DFT results

transition-state theory on r2SCAN+rVV10 gives one H2O molecule in amorphous Y2Si2O7 (remark: not checked against measurements; a learned potential made the glass; for the intact gas, which may also react with the glass; uncertain by an order of magnitude or more; a real film may be far more permeable; in some cells the gas reacts beyond the saddle, or a lower path may be missing, or what the saddle joins is unconfirmed, or the barrier is only a lower bound for its path, or one of the path's saddles is unconfirmed, so the barrier may be too low, or the top is approximate, as no saddle converged) a log10 of the permeation coefficient in mol/(m·s·Pa) (low-pressure limit, 200 °C, median of 5 cells) of -30.1, a log10 of the permeation coefficient in mol/(m·s·Pa) (low-pressure limit, 400 °C, median of 5 cells) of -26.0 and a log10 of the permeation coefficient in mol/(m·s·Pa) (low-pressure limit, 900 °C, median of 5 cells) of -21.6.